Computed values

* triclinic PbSn2ZnSe2S2 in #1: DFT-LDA (remark: doubtful: it includes the strain energy of another functional's geometry) energy of mixing from PbSn2ZnS4 and PbSn2ZnSe4 in the Cm structure 7.425 meV/atom
* Ti3AlC in Pm-3m: DFT-LDA density of states within about 0.4 eV of the Fermi level 0.634 states/eV per atom
* IrCo3Ni2 in P3m1, (11-20) surface, 6.4 Å film: HISS theoretical band gap 0.00 eV
* trigonal La6RhCo2 in #162: DFT (r2SCAN) lattice constant a 7.119 Å, lattice constant c 6.714 Å, density 5.940 g/cm³, mean distance to the nearest neighbour 2.771 Å, shortest distance between two atoms 2.761 Å